DFT results

With hybrid DFT (HSE06), we obtain for a stack of monoclinic ZrO2(010) between TiN(001) electrodes (interface #2) (remark: one small model of the interface; this method failed its lab check on electron barriers) a hole barrier from the Fermi level to the oxide's VBM of 4.67 eV. With RPBE at r2SCAN's lattice, we obtain for interstitial H in hexagonal La2O3 (charge +1, Cs symmetry, local vibrational mode: the highest of 3, mainly a stretch of O-H) (remark: the structure may be metastable in r2SCAN; rough, as the stretch pulls hard on its neighbours) a harmonic wavenumber of 3375 cm-1.